Simulation summary

crystal & symmetry & functional & atomic volume [Å³ per atom] \\
\hline
calcium diazenide (CaN₂) & C2/c, no. 15 & r²SCAN+rVV10 & 13 \\